First-principles data

Crystal  Space group  System  Method  Remark  Core-level Y 3d binding-energy shift (relative to Y on Al's site at charge 0) [eV]
alpha-Al2O3  R-3c  Y on Al's site next to Zr on Al's site, charge +1, atom: Y with 9 O at 2.05 to 2.99 Å, part of the defect  PBEsol ΔSCF on r²SCAN geometries  such values missed their lab check, which had only other elements  0.48